[DFT (r2SCAN)] Sc4S3O3 (C2): enthalpy of formation = -2.94 eV/atom
[hybrid DFT (HSE06)] Nb4WC2N3 (P-6m2): enthalpy of formation = -0.87 eV/atom
[rVV10] Sn2Cd2STe2Se (Pm): enthalpy of formation = -0.37 eV/atom
[DFT (PBEsol)] Ta2Pd3Ag (P4mm): enthalpy of formation = -0.26 eV/atom
[OFR2] SrOs2O6 (P-31m): enthalpy of formation = -1.50 eV/atom
[AM05] Ti6CuTe2 (P-62m): enthalpy of formation = -0.40 eV/atom
[DFT (r2SCAN)] TiNb2WN4 (P3m1): enthalpy of formation = -1.19 eV/atom
[hybrid DFT (HSE06)] V2O (P-3m1): enthalpy of formation = -1.28 eV/atom [experimental value: V2O (monoclinic): formation enthalpy = -458 kJ/mol, or -1.58 eV/atom (298 K)]
[DFT (PBEsol)] Rb2PtSe2 (Immm): enthalpy of formation = -0.89 eV/atom
[WC] CsIn4Cl5 (I4/m) (remark: doubtful: it includes the strain energy of another functional's geometry): enthalpy of formation = -0.98 eV/atom
[rSCAN] germanium carbide (Ama2) (remark: doubtful: it includes the strain energy of another functional's geometry): enthalpy of formation = 0.87 eV/atom
[PET-OMAD-S (machine-learned potential)] LiPtGa2 (Fm-3m): enthalpy of formation = -0.63 eV/atom